DFT results

Task: estimate the SCC-DFTB+LJ (tight binding) result for a free-standing 2D crystal of C (-1.6% in-plane biaxial strain).
Answer: lowest optical phonon at the zone centre (negative if imaginary) 763.1 cm⁻¹

Task: estimate the DFT (PBE) result for KYS<sub>2</sub> (space group #166).
Answer: lowest optical phonon at the zone centre (negative if imaginary) 99.56 cm⁻¹, mean electronic relative permittivity 4.783, long-wavelength refractive index (mean over directions) 2.187 and birefringence (extraordinary less ordinary index) -0.284

Q: What does DFT (PBE) give for Pb2SSe (space group R-3m)?
A: The lowest optical phonon at the zone centre (negative if imaginary) is 35.04 cm⁻¹.

Q: What does DFT (PBEsol) give for half-Heusler NbCoSb ((001) biaxial strain, ε<sub>∥</sub> = +2.4%, ε<sub>⊥</sub> = 0)?
A: The lowest optical phonon at the zone centre (negative if imaginary) is 171.0 cm⁻¹.

Q: What does PBE+D3(BJ) give for 1T-VTe<sub>2</sub>?
A: The lowest optical phonon at the zone centre (negative if imaginary) is 108.6 cm⁻¹.

Task: estimate the PET-MAD-S 1.6 (machine-learned potential) result for Zr2N2O (space group P21/m) (+1.5% biaxial strain in the (001) plane).
Answer: lowest optical phonon at the zone centre (negative if imaginary) -25.20 cm⁻¹

Task: estimate the MACE-MPA-0+D3(BJ) (machine-learned potential) result for HfSi<sub>2</sub>GeO<sub>8</sub> (space group #10).
Answer: lowest optical phonon at the zone centre (negative if imaginary) 134.7 cm⁻¹

Task: estimate the PET-MAD-S 1.6 (machine-learned potential) result for In2Al5As7 (space group I-4m2).
Answer: lowest optical phonon at the zone centre (negative if imaginary) 43.83 cm⁻¹

Task: estimate the DFT (PBE) result for Li<sub>2</sub>NbBiO<sub>6</sub> (space group #146).
Answer: lowest optical phonon at the zone centre (negative if imaginary) 115.0 cm⁻¹, mean electronic relative permittivity 5.551 and long-wavelength refractive index (mean over directions) 2.356

Q: What does r2SCAN meta-GGA give for Si<sub>3</sub>C (space group #115) (+3.6% (001) biaxial strain)?
A: The lowest optical phonon at the zone centre (negative if imaginary) is 206.7 cm⁻¹.

Q: What does DFT (PBEsol) give for AgAuTe (space group #63) (-3% [001] uniaxial strain)?
A: The lowest optical phonon at the zone centre (negative if imaginary) is 19.99 cm⁻¹.

Q: What does CHGNet 0.3.0 (machine-learned potential) give for wurtzite AlAs (space group #186) (+2% (0001) biaxial strain)?
A: The lowest optical phonon at the zone centre (negative if imaginary) is 30.43 cm⁻¹.

Q: What does MACE-MPA-0 (machine-learned potential) give for GaCu<sub>2</sub>InO<sub>4</sub> (space group #12)?
A: The lowest optical phonon at the zone centre (negative if imaginary) is 83.59 cm⁻¹.

Task: estimate the PET-OMat-S (machine-learned potential) result for ordered CdS<sub>0.5</sub>Te<sub>0.5</sub> (space group #160).
Answer: lowest optical phonon at the zone centre (negative if imaginary) 28.81 cm⁻¹

Q: What does DFT (PBE) give for PbZnSSe (space group #160)?
A: The lowest optical phonon at the zone centre (negative if imaginary) is 39.16 cm⁻¹, the mean electronic relative permittivity is 8.763 and the long-wavelength refractive index (mean over directions) is 2.960.

Q: What does DFT (PBEsol) give for Li<sub>2</sub>ZrF<sub>6</sub> (space group #162) (-1% (0001) biaxial strain)?
A: The lowest optical phonon at the zone centre (negative if imaginary) is 159.9 cm⁻¹, the mean electronic relative permittivity is 2.378, the long-wavelength refractive index (mean over directions) is 1.542 and the birefringence (extraordinary less ordinary index) is 0.014.

Task: estimate the PET-OMAD-S+D3(BJ) (machine-learned potential) result for SbScSe<sub>2</sub>Te (space group #160).
Answer: lowest optical phonon at the zone centre (negative if imaginary) 55.03 cm⁻¹

Q: What does r2SCAN+D3(BJ) give for 3R-TaS<sub>2</sub> (P = 1 GPa)?
A: The lowest optical phonon at the zone centre (negative if imaginary) is 235.7 cm⁻¹.

Q: What does r2SCAN meta-GGA give for ordered Mg<sub>0.25</sub>Zn<sub>0.75</sub>O (space group #156)?
A: The lowest optical phonon at the zone centre (negative if imaginary) is 74.04 cm⁻¹.

Q: What does r2SCAN meta-GGA give for a free-standing 2D crystal of HfS<sub>2</sub> (+1.5% in-plane biaxial strain)?
A: The lowest optical phonon at the zone centre (negative if imaginary) is 151.6 cm⁻¹.

Q: What does MACE-MPA-0 (machine-learned potential) give for ordered Si<sub>0.5</sub>Sn<sub>0.5</sub> (space group #51)?
A: The lowest optical phonon at the zone centre (negative if imaginary) is 67.86 cm⁻¹.

Task: estimate the DFT-LDA result for cuprite-type Ag<sub>2</sub>O.
Answer: lowest optical phonon at the zone centre (negative if imaginary) 40.21 cm⁻¹

Task: estimate the MACE-MPA-0+D3(BJ) (machine-learned potential) result for Ca<sub>3</sub>SiSe (space group #74) (-3% (001) biaxial strain).
Answer: lowest optical phonon at the zone centre (negative if imaginary) -51.29 cm⁻¹

Task: estimate the SevenNet-l3i5 (machine-learned potential) result for Cr<sub>2</sub>MoO<sub>9</sub> (space group #65).
Answer: lowest optical phonon at the zone centre (negative if imaginary) -497.6 cm⁻¹